Simulation summary

## Ta3Nb in Cmcm
WC results
electronic density of states near the Fermi level (within about 0.2 eV): 1.356 states/eV per atom

## hexagonal WC in P6_3/mmc, No. 194
rSCAN results
electronic density of states near the Fermi level (within about 0.2 eV): 0.276 states/eV per atom
average electron speed at the Fermi level: 3.668 10⁵ m/s
energy relative to the P4/nmm phase: -215.1 meV atom⁻¹